* SiO2/Si(001) interface at a compressive biaxial strain of 1.5%, Si atom (bonded to 4 O at 1.59 to 1.63 Å; 5.4 Å into the amorphous SiO2 from the interface) in a stack: HSE06 (remark: one small model of the interface) IAO-derived net atomic charge q(Si) in the ground state 1.86 e